[r2SCAN meta-GGA] erbium-doped tetragonal Hf0.5Zr0.5O2 (space group P42/nmc) with Er on 6.25% of its cation sites and compensating vacancies on 1.56% of its O sites, epitaxial constraint: polar phase (111), biaxial strain 0%, orientation of lowest energy for this phase, 1 SQS, Hf15Zr15Er2O63 (remark: not checked against measurements): average high-frequency dielectric constant ε∞ = 4.84
[optB88-vdW//rev-vdW-DF2] RhCl* dissociation to Rh* and Cl* on the Rh(211) surface (remark: the same calculation in rev-vdW-DF2 missed its lab check): activation energy (Ea) relative to the adsorbed reactant state = 0.19 eV
[r²SCAN-D4//ωB97X-D3(BJ)] gas-phase dissociation SbH2(iPr) → SbH2 + iPr (remark: not checked against measurements): BDE(0 K) = 1.86 eV
[rev-vdW-DF2] S at a subsurface interstitial site of Ru(0001), 1.7 × 10¹⁴ S atoms/cm², most stable position in the 2.15–4.3 Å depth range (remark: metastable, as a structure with a displaced host atom lies lower): vibrational wavenumber of S in the frozen host (lowest of its three modes) = 435 cm^-1, wavenumber ν̃ of the second highest of three localised sulfur vibrations in a static lattice = 471 cm^-1, S local vibrational mode (LVM) frequency, highest of three, host frozen = 473 cm^-1